Simulation summary

Compound; Space group; Case; Functional; Remark; ⁸⁹Y hyperfine A-tensor eigenvalue of smallest magnitude [MHz]; ⁸⁹Y principal hyperfine coupling constant (intermediate in magnitude) [MHz]; ⁸⁹Y principal hyperfine coupling constant (largest in magnitude) [MHz]
cubic Y2O3; -; (N(O)–V(Y)) defect complex, charge -3, spin 1/2, on the Y site with 6 O at a mean 2.28 Å, about C1 symmetry, nucleus: Y with 5 O at 2.12 to 2.40 Å and 1 N at 2.31 Å, 2.31 Å from the atom with the most spin; HSE; the isotropic part lacks core polarization; 1.20; 1.73; -3.78
alpha-Al2O3; R-3c; (Y(Al)–V(O)) defect complex, charge +1, spin 1/2, about C1 symmetry, nucleus: Y with 9 O at 2.07 to 3.04 Å, part of the defect, 3.06 Å from the atom with the most spin; HSE; the isotropic part lacks core polarization; -127; -128; -165